Simulation summary

Formula; Space group; System; Theory; Remark; Result
MgAuZn2; I4/mmm; (100) surface, 6.0 Å film; HSE; doubtful; electronic DOS in a window of about ±0.2 eV centered on the Fermi energy 0.354 states/eV per atom
MnRuNiAl(110) surface; #216; 6.2 Å slab; HSE; -; net magnetization 1.15 μB per atom
Hg2Zn3Se5; #8; As dopant on a Se site (site 2 of 5), 1 out of 15; HSE; -; "computed largest E_g near the Fermi energy 1.056 eV; computed E_LUMO − E_HOMO 0.000 eV"
RuAl5; #140; neutral Al self-interstitial, 24-atom host supercell, Ru-rich regime; vdW-DF3-opt1; doubtful: it includes the strain energy of another functional's geometry; defect formation energy 1.54 eV
ZrRh8Sb2; #71; neutral Zr self-interstitial, 33 atoms per supercell, pure elements as reference; PET-OMat-S (machine-learned potential); -; defect formation energy -2.82 eV
V2Ir3Zn; #123; neutral Zn-on-vanadium antisite defect, 24 atoms per supercell, pure elements as reference; optB88-vdW; doubtful: it includes the strain energy of another functional's geometry; defect formation energy 0.78 eV
Mo2Ru3Ni(11-20) surface; #187; 6.8 Å slab; GGA-PBEsol; -; net magnetization 0.04 μB per atom
MnNi5; Cmmm; -; GGA-PBEsol; -; bulk modulus B_0 209 GPa
C40 TaGe2; -; -; PET-OMat-S (machine-learned potential); -; "Voigt–Reuss–Hill shear modulus 90.55 GPa; Hill Young's modulus E_H 226.5 GPa; elastic modulus C11 249.6 GPa; elastic modulus C12 68.34 GPa; elastic modulus C13 105.0 GPa; elastic modulus C33 333.7 GPa"
MgTiO3; P-1; (100) surface, 10.0 Å film; r²SCAN; -; E_surf 0.89 J/m^2
AlB2-type YSi2(10-11) surface; -; 10.4 Å slab; r²SCAN; -; electronic DOS in a window of about ±0.2 eV centered on the Fermi energy 0.417 states/eV per atom
Ca3Cu4Si2; #12; neutral Si self-interstitial, 27 atoms per supercell; optB88-vdW; -; electronic DOS in a window of about ±0.4 eV centered on the Fermi energy 0.402 states/eV per atom
MgH2OCl2(001) surface; #62; 16.9 Å slab; v2-sregTM; -; VBM depth below vacuum 5.77 eV
RuNi4(001) surface; #71; 12.4 Å slab; GGA-PBEsol; -; vacuum work function 4.35 eV
W2MoTe6; #187; Bi dopant on a Mo site, 1 out of 4; rVV10; doubtful; substitutional energy 3.35 eV
Au2Ag3; #139; Cd dopant on an Ag site (next to 8 Ag and 4 Au), 1 out of 15; HSE; -; electronic DOS in a window of about ±0.4 eV centered on the Fermi energy 0.220 states/eV per atom